Computed values

reactant complex of the gas-phase addition Nb((CH3)3CN)(N(CH3)2)3 + CH3OH → Nb((CH3)3CNH)(N(CH3)2)3(CH3O), singlet state / ωB97X-D3(BJ) / length of the H–O bond that is cleaved in the reaction: 0.98 Å / MBO of the H–O bond that breaks in the reaction: 0.93 / Nb–O distance (bond formed in the reaction): 3.75 Å / Nb-O Mayer bond order (bond formed by the reaction): 0.04 / H–N distance (bond formed in the reaction): 2.03 Å / H-N Mayer bond order (bond formed by the reaction): 0.05